First-principles data

- Sc2Ru4Ga3 (C2/m), 99Ru Mössbauer spectrum: r2SCAN average isomer shift relative to Ru metal -0.39 mm/s
- monoclinic Au1 La6 Ru3 (P2_1/m), 99Ru nuclear gamma resonance (NGR) spectrum: r2SCAN average isomer shift relative to Ru metal 0.31 mm/s
- orthorhombic Pd1 Ru5 Zr6 (Immm), 99Ru nuclear gamma resonance (NGR) spectrum: r2SCAN average isomer shift relative to Ru metal -0.01 mm/s
- tetragonal Ru3 V2 W1 (P4/mmm), 99Ru nuclear gamma resonance (NGR) spectrum: r2SCAN average isomer shift relative to Ru metal 0.07 mm/s
- orthorhombic B6 La3 Ru8 (Fmmm), 99Ru nuclear gamma resonance (NGR) spectrum: r2SCAN average isomer shift relative to Ru metal -0.15 mm/s
- Ru2SbTe3 (Pm), 99Ru Mössbauer spectrum: r2SCAN average isomer shift relative to Ru metal -0.53 mm/s
- YRu2Ge3 (Cmcm), 99Ru Mössbauer spectrum: r2SCAN average isomer shift relative to Ru metal -0.45 mm/s
- Ba5GaRu2O11 (Pnma), 99Ru Mössbauer spectrum: r2SCAN average isomer shift relative to Ru metal -0.11 mm/s
- monoclinic Cr1 Ru5 (Cm), 99Ru nuclear gamma resonance (NGR) spectrum: r2SCAN average isomer shift relative to Ru metal 0.06 mm/s
- tetragonal Cu1 Ru5 Si4 (P4/mmm), 99Ru nuclear gamma resonance (NGR) spectrum: r2SCAN average isomer shift relative to Ru metal -0.42 mm/s
- Ta2Ru5Si (Pbam), 99Ru Mössbauer spectrum: r2SCAN average isomer shift relative to Ru metal -0.15 mm/s
- Nb4MnRu3 (P4/mmm), 99Ru Mössbauer spectrum: r2SCAN average isomer shift relative to Ru metal 0.05 mm/s
- tetragonal Ru4 V1 Zr5 (P4/mmm), 99Ru nuclear gamma resonance (NGR) spectrum: r2SCAN average isomer shift relative to Ru metal -0.05 mm/s
- orthorhombic Ru3 Si1 V2 (Cmmm), 99Ru nuclear gamma resonance (NGR) spectrum: r2SCAN average isomer shift relative to Ru metal -0.15 mm/s
- Sc5Ru4Ir (P4/mmm), 99Ru Mössbauer spectrum: r2SCAN average isomer shift relative to Ru metal -0.12 mm/s
- orthorhombic Ga5 Ru6 V1 (Immm), 99Ru nuclear gamma resonance (NGR) spectrum: r2SCAN average isomer shift relative to Ru metal -0.49 mm/s
- monoclinic Ba1 Ga3 Ru1 (Cm), 99Ru nuclear gamma resonance (NGR) spectrum: r2SCAN average isomer shift relative to Ru metal -0.40 mm/s
- MgHf3Ru4 (P4/mmm), 99Ru Mössbauer spectrum: r2SCAN average isomer shift relative to Ru metal -0.17 mm/s
- tetragonal Ir1 Ru5 W2 (I4/mmm), 99Ru nuclear gamma resonance (NGR) spectrum: r2SCAN average isomer shift relative to Ru metal 0.00 mm/s
- hexagonal Ga1 Ru1 Sc1 (P-62m), 99Ru nuclear gamma resonance (NGR) spectrum: r2SCAN average isomer shift relative to Ru metal -0.15 mm/s
- orthorhombic Al1 Ru6 Ta5 (Immm), 99Ru nuclear gamma resonance (NGR) spectrum: r2SCAN average isomer shift relative to Ru metal -0.08 mm/s
- rhombohedral K3 O6 Ru2 (R3), 99Ru nuclear gamma resonance (NGR) spectrum: r2SCAN average isomer shift relative to Ru metal -0.10 mm/s
- tetragonal Ag1 Ru4 Ti5 (P4/mmm), 99Ru nuclear gamma resonance (NGR) spectrum: r2SCAN average isomer shift relative to Ru metal 0.06 mm/s
- tetragonal Ru3 W1 (I4/mmm), 99Ru nuclear gamma resonance (NGR) spectrum: r2SCAN average isomer shift relative to Ru metal 0.03 mm/s